## ordered MoSe0.5S1.5, 2D sheet, uniaxial strain of +1.6% parallel to the shortest primitive vector
PBE results
ionization potential (IP): 5.66 eV

## Ga4Te2SeS, 2D sheet
HSE06@PBE results
remark: doubtful
ionization potential (IP): 5.95 eV

## PtTe2 (platinum ditelluride), 2D sheet, ε_biax = +2% in plane
revPBE results
ionization potential (IP): 4.81 eV

## ordered In0.5Ga0.5Se, 2D sheet
revTPSS results
remark: doubtful
ionization potential (IP): 6.13 eV

## ordered PbS0.5Se0.5, 2D sheet
HSE06 results
ionization potential (IP): 4.54 eV

## AgBiPCl, sheet, +2% biaxial strain in its plane
rSCAN results
remark: doubtful
ionization potential (IP): 4.27 eV

## ZnHgBr4, sheet, +3.6% biaxial strain in its plane
PBE+D4 results
ionization potential (IP): 6.97 eV

## InBi2SbS6, 2D sheet
PBE+D4 results
remark: doubtful
ionization potential (IP): 6.10 eV

## HgGeCl6, sheet
PBE+D3 results
ionization potential (IP): 7.55 eV

## Sn2ZrS6, 2D sheet
PBEsol results
ionization potential (IP): 6.58 eV

## ordered Mg0.5Cd0.5I2, 2D sheet
PBE+D3 results
ionization potential (IP): 6.15 eV

## Ga3Te2Se, 2D sheet, ε_biax = +1.5% in plane
PBE results
remark: doubtful
ionization potential (IP): 5.32 eV

## MnMgBr4, 2D sheet
HSE03 results
ionization potential (IP): 7.09 eV

## ZrHfS2Se2, 2D sheet, ε_biax = +2% in plane
PBE results
ionization potential (IP): 6.20 eV

## GaSe (gallium selenide), 2D sheet
PBEsol results
ionization potential (IP): 5.85 eV

## ordered W0.5Mo0.5S2, 2D sheet, ε_biax = +2.25% in plane
LDA results
ionization potential (IP): 5.99 eV

## ZrSSe, 2D sheet
PBEsol results
remark: doubtful
ionization potential (IP): 5.75 eV

## GeSe (germanium selenide), 2D sheet, ε_biax = +0.5% in plane
LDA results
remark: doubtful
ionization potential (IP): 5.88 eV

## Al2TeSe, sheet, +1% biaxial strain in its plane
PBE0@PBE results
remark: doubtful
ionization potential (IP): 6.31 eV

## SiV2MoO10, 2D sheet
PBEsol results
ionization potential (IP): 8.32 eV

## PtSnTe4, 2D sheet
r²SCAN results
ionization potential (IP): 5.01 eV

## ZrSnS4, 2D sheet
PBEsol results
ionization potential (IP): 6.50 eV

## InSe (indium monoselenide), 2D sheet, ε_biax = +3% in plane
PBE results
ionization potential (IP): 5.81 eV

## PtS2 (platinum disulfide), 2D sheet
PBE results
ionization potential (IP): 6.37 eV